DFT results

- HfZr2N3 [P2/m]: PBE formation energy -1.76 eV per atom
- In2AlSb3 [Cm], Cm order with 44% unlike pairs: PET-OMat-S (machine-learned potential) formation energy -0.11 eV per atom
- ordered ScVGe₀.₅Si₀.₅ [P4mm]: PBE formation energy -0.63 eV per atom
- ordered CoSi₀.₂₅Ge₀.₇₅ [R3]: PBE formation energy -0.25 eV per atom
- ordered PbS₀.₅Se₀.₅ [Pmn2₁]: rev-vdW-DF2 formation energy -0.61 eV per atom
- GeBi₂Sb₂Te₇ [P3m1]: LDA (remark: doubtful: it includes the strain energy of another functional's geometry) formation energy -0.14 eV per atom
- In6PAs3Sb2 [Pmm2]: r²SCAN (remark: doubtful: it includes the strain energy of another functional's geometry) formation energy -0.30 eV per atom
- Ag₄InGe [P-6m2]: PET-OMat-S (machine-learned potential) formation energy 0.07 eV per atom